First-principles data

We ran r2SCAN on SnAgBa2 (Fm-3m) and found that its interband ε2 at 0.5 eV is 6.0, its interband ε2 at 0.75 eV is 6.3, its interband ε2 at 1 eV is 3.5, its interband ε2 at 1.25 eV is 6.5, its interband ε2 at 1.5 eV is 15 and its interband ε2 at 2 eV is 13. When Pd3Mo (Pmmn) is calculated with r2SCAN, the interband ε2 at 3 eV is 27 and the interband ε2 at 5 eV is 6.8. We ran r2SCAN on Zn2NiSi2 (C2/m) and found that its interband ε2 at 0.5 eV is 39, its interband ε2 at 0.75 eV is 24, its interband ε2 at 1 eV is 22, its interband ε2 at 1.25 eV is 24, its interband ε2 at 1.5 eV is 25 and its interband ε2 at 2 eV is 31. When PtPd2Ni (P4mm) is calculated with r2SCAN, the interband ε2 at 3 eV is 11 and the interband ε2 at 5 eV is 4.7. When AuAg6Pt (P4/mmm) is calculated with r2SCAN, the interband ε2 at 3 eV is 6.2 and the interband ε2 at 5 eV is 4.3. When Ta8N (P4_2/mnm) is calculated with r2SCAN, the interband ε2 at 3 eV is 14 and the interband ε2 at 5 eV is 14. When SrRh6SiBi3 (P-6m2) is calculated with r2SCAN, the interband ε2 at 0.5 eV is 63, the interband ε2 at 0.75 eV is 36, the interband ε2 at 1 eV is 31, the interband ε2 at 1.25 eV is 33, the interband ε2 at 1.5 eV is 28 and the interband ε2 at 2 eV is 23. We ran r2SCAN on Zr4AuC2Bi (P-6m2) and found that its interband ε2 at 3 eV is 13 and its interband ε2 at 5 eV is 9.7. We ran r2SCAN on Zr2RhZn (P4/mmm) and found that its interband ε2 at 0.5 eV is 29, its interband ε2 at 0.75 eV is 30, its interband ε2 at 1 eV is 45, its interband ε2 at 1.25 eV is 32, its interband ε2 at 1.5 eV is 22 and its interband ε2 at 2 eV is 19. We ran r2SCAN on CuPd3Hf8 (P4/mmm) and found that its interband ε2 at 3 eV is 16 and its interband ε2 at 5 eV is 9.9. We ran r2SCAN on TlMgCe (P-62m) and found that its interband ε2 at 0.5 eV is 19, its interband ε2 at 0.75 eV is 32, its interband ε2 at 1 eV is 40, its interband ε2 at 1.25 eV is 37, its interband ε2 at 1.5 eV is 36 and its interband ε2 at 2 eV is 26. We ran r2SCAN on LuB2C (Pbam) and found that its interband ε2 at 3 eV is 5.5 and its interband ε2 at 5 eV is 7.4. We ran r2SCAN on Sn3AgPt4Sr2 (P-4m2) and found that its interband ε2 at 3 eV is 8.0 and its interband ε2 at 5 eV is 5.3. When ZrAgZnSn (Pmmm) is calculated with r2SCAN, the interband ε2 at 0.5 eV is 18, the interband ε2 at 0.75 eV is 19, the interband ε2 at 1 eV is 19, the interband ε2 at 1.25 eV is 17, the interband ε2 at 1.5 eV is 18 and the interband ε2 at 2 eV is 19. When InLa4N (Cmcm) is calculated with r2SCAN, the interband ε2 at 3 eV is 8.7 and the interband ε2 at 5 eV is 6.7. When ordered Hf0.8Zr0.2Rh (P4/mmm) is calculated with r2SCAN, the interband ε2 at 0.5 eV is 123, the interband ε2 at 0.75 eV is 39, the interband ε2 at 1 eV is 20, the interband ε2 at 1.25 eV is 12, the interband ε2 at 1.5 eV is 11 and the interband ε2 at 2 eV is 9.0.